DFT results

1. Si2CGe (Cmm2), As substituting for Ge (site 2 of 2), 12.5% As: LDA density of states within about 0.4 eV of the Fermi level 0.092 states/eV per atom
2. Heusler FeCo2Ge (Fm-3m): r2SCAN density of states within about 0.4 eV of the Fermi level 0.270 states/eV per atom, largest spin moment on one atom 3.103 μB
3. orthorhombic La5RuSn2 (Pbam, orthorhombic), (010)-oriented surface, 6.2-Å-thick slab: HSE06 (remark: doubtful: it includes the strain energy of another functional's geometry) surface energy 0.84 J/m²
4. TaWReS6, Cl on the S site (Cl_S) (next to 1 Re and 2 W) in a sheet, site fraction 1/30: r²SCAN+rVV10 substitution energy 1.14 eV
5. InAl3P3As (Cm), (010) surface, 4.0 Å film: HSE06 ionization potential 6.30 eV
6. orthorhombic Cu7Ge (Immm, orthorhombic): HSE06 volume 12.3 Å³ per atom
7. tetragonal Mo4Rh5Zn (P4/mmm, tetragonal), (101)-oriented surface, 10.8-Å-thick slab: HISS density of states within about 0.2 eV of the Fermi level 0.500 states/eV per atom
8. LaPt2Si2 (Fmmm): r²SCAN+SOC (remark: doubtful: it relaxed to a cell whose proportions differ from the given one's by over 8%) theoretical band gap 0.00 eV [lab value: LaPt2Si2 (CaBe2Ge2 type, P4/nmm): band gap = 0 eV (a metal, no gap)]
9. rhombohedral FePbO3 (R-3, rhombohedral): HSE06 (remark: doubtful: the run may have ended in a false, metastable or unconverged electronic or spin state) net magnetic moment 0.40 μB per atom
10. rhombohedral NaAgTl2F6 (R3, rhombohedral), Br on the F site (Br_F) (2-fold site), site fraction 1/18: HSE06 substitution energy 1.70 eV
11. cubic CaFe3O4 (Pm-3m, cubic): rSCAN net magnetic moment 1.50 μB per atom
12. Al2B2P3Sb (R3m), (11-20) surface, 9.1 Å film: PBEsol surface energy 0.84 J/m²
13. orthorhombic HfTiSi (Pnma, orthorhombic): MACE-MPA-0 (machine-learned potential) volume 17.0 Å³ per atom
14. tetragonal Pd2CuIn (I4/mmm, tetragonal), (100)-oriented surface, 8.1-Å-thick slab: PET-OMat-S (machine-learned potential) surface energy 1.23 J/m²
15. cubic MgRh2Si (Fm-3m, cubic), (110)-oriented surface, 10.5-Å-thick slab: LDA (VWN) theoretical band gap 0.00 eV
16. cubic Mo6IrPt (Pm-3, cubic), Au on the Ir site (Au_Ir), site fraction 1/4: r2SCAN substitution energy 0.99 eV
17. tetragonal Au5CuBi (P4/mmm, tetragonal), Ni on the Cu site (Ni_Cu), site fraction 1/4: r²SCAN+rVV10 substitution energy 0.50 eV
18. ZnNi2Se4 (I41/amd), Ga substituting for Zn, 1 in 4: HSE06 (remark: doubtful: it includes the strain energy of another functional's geometry) substitution energy 0.05 eV
19. FePt5 (P-62m), (10-10) surface, 16.5 Å film: r²SCAN+rVV10 density of states within about 0.2 eV of the Fermi level 0.878 states/eV per atom, spin polarisation near the Fermi level -24.31 %, largest spin moment on one atom 3.573 μB
20. tetragonal YSi3 (I4/mmm, tetragonal): HSE06 density of states within about 0.4 eV of the Fermi level 0.306 states/eV per atom
21. rhombohedral LaYSbBi (R3m, rhombohedral): SevenNet-l3i5 (machine-learned potential) formation energy -1.10 eV per atom
22. tetragonal Fe8Si (I4/mmm, tetragonal), (101)-oriented surface, 9.3-Å-thick slab: vdW-DF-cx net magnetic moment 2.04 μB per atom
23. orthorhombic GdPd2Si (Pnma, orthorhombic), (001)-oriented surface, 8.3-Å-thick slab: HISS net magnetic moment 1.81 μB per atom
24. monoclinic Sn2Ge3 (C2/m, monoclinic), Si on the Ge site (Si_Ge) (site 2 of 3), site fraction 1/18: r2SCAN substitution energy 0.20 eV
25. RuS, neutral Ru vacancy in a sheet, 36-atom cell: HSE06 density of states within about 0.4 eV of the Fermi level 0.214 states/eV per atom
26. monoclinic AgGa2Al5 (C2/m, monoclinic), neutral Ga vacancy (V_Ga), 32-atom cell, chemical potentials of the pure elements: r²SCAN+D4+SOC (remark: doubtful: it includes the strain energy of another functional's geometry) formation energy 0.62 eV
27. trigonal MgIn6Sn2 (P-3m1, trigonal), (11-20)-oriented surface, 5.2-Å-thick slab: r2SCAN work function 4.30 eV
28. orthorhombic Pt2GeSi (Pmc21, orthorhombic): OFR2 density of states within about 0.4 eV of the Fermi level 0.262 states/eV per atom
29. Hf6Zr2C3N5 (Cm), neutral Zr-on-Hf antisite (site 1 of 6), 48-atom cell, from the pure elements: SOGGA (remark: doubtful: it includes the strain energy of another functional's geometry) formation energy -0.05 eV
30. Cs3KAg2Sb2 (Pm): PBEsol volume 38.5 Å³ per atom
31. tetragonal SrMg2PtGe (I4mm, tetragonal), Ag on the Mg site (Ag_Mg), site fraction 1/10: optB88-vdW density of states within about 0.4 eV of the Fermi level 0.474 states/eV per atom
32. trigonal CoSn8 (P31m, trigonal), neutral Sn vacancy (V_Sn) (next to 1 Co and 8 Sn), 27-atom host supercell, Co-rich regime: r2SCAN formation energy 0.17 eV